First-principles data

compound  symmetry  functional  result
Ba2Sr2Bi2Se  I4/mmm  r2SCAN+rVV10  Ba 5p orbital occupancy per atom 6.0; occupied Ba 5p band centre relative to the VBM -14.15 eV; Bi 6s orbital occupancy per atom 1.9; occupied Bi 6s band centre relative to the VBM -9.54 eV; Bi 6p orbital occupancy per atom 4.9; occupied Bi 6p band centre relative to the VBM -1.00 eV
Zn2CoO4  P4122  r2SCAN+U  m$_e$* (DOS) 8.9 m_0; effective density of states in the conduction band at 300 K 6.6e+20 per cm³; energy of the next same-spin conduction band above the lowest conduction band 0.00 eV; hole effective mass 1.9 m_0; density-of-states mass m$_d$* for holes 4.6 m_0; N$_v$ at 300 K 2.5e+20 per cm³
Ga$_9$Tl$_3$O$_2$S$_{13}$  P-6  r2SCAN meta-GGA  volume per atom 22.2 Å^3/atom
Pb$_3$Pt$_3$EuLa$_2$  Amm2  r2SCAN meta-GGA  La 5d partial density of states at the Fermi level per eV per La atom 0.35; La 4f partial density of states at the Fermi level per eV per La atom 0.050; Eu 5d partial density of states at the Fermi level per eV per Eu atom 0.25; Eu 4f partial density of states at the Fermi level per eV per Eu atom 1.68; Pt 5d partial density of states at the Fermi level per eV per Pt atom 0.14; Pb 6s partial density of states at the Fermi level per eV per Pb atom 0.020
TiSc$_2$O$_5$  Cmc2$_1$  r2SCAN meta-GGA  electronic band gap at the r2SCAN level without SOC 3.72 eV
C$_{13}$H$_{19}$ClO$_3$  P-1  r2SCAN+rVV10  m$_e$* (DOS) 17 m_0; effective density of states in the conduction band at 300 K 1.8e+21 per cm³; E$_{CB2}$ − E$_{CB1}$ 0.00 eV; hole effective mass 40 m_0; density-of-states mass m$_d$* for holes 19 m_0; N$_v$ at 300 K 2e+21 per cm³
Ga$_3$Pd$_5$  Pbam  r2SCAN meta-GGA  mean Bader effective charge Q$_B$ of Pd -0.38 e; mean Bader effective charge Q$_B$ of Ga 0.64 e
NiAc$_2$CeO$_6$  C2/m  r2SCAN+U  mean Bader basin volume V$_{Bader}$ of Ce 14.8 Å^3; mean Bader basin volume V$_{Bader}$ of Ni 9.0 Å^3; mean Bader basin volume V$_{Bader}$ of Ac 21.6 Å^3; mean Bader basin volume V$_{Bader}$ of O 13.5 Å^3